Computed values

MnFe2 (Cmcm); DFT (r2SCAN); average QTAIM charge of Mn 0.22 e; average QTAIM charge of Fe -0.11 e